Calculated properties

clean (0001) surface of ruthenium in comparison with amorphous SiO2 bearing 4.1 OH per square nanometer, initial uptake of bis(acetylacetonato)dicarbonylruthenium with no inhibitor, at 10 Pa precursor by transition-state theory on rev-vdW-DF2//r2SCAN+rVV10 (no better than guessing on published processes) (remark: this method missed its lab check on sticking probabilities; first steps on ideal surfaces, not a film's selectivity; one patch of a glass that a learned potential made; the limits are for a further step that takes 1 s or no time; the slab has a lower form; this approach missed its lab check on selectivity; uptake on Ru(0001) may be too high; uptake on SiO2 is rough) → log10 uptake-rate ratio, Ru(0001) over SiO2, at 150 °C (lower bound) 6.8, upper bound of log_10(r_Ru(0001)/r_SiO2), r = uptake rate, at 150 °C 12.8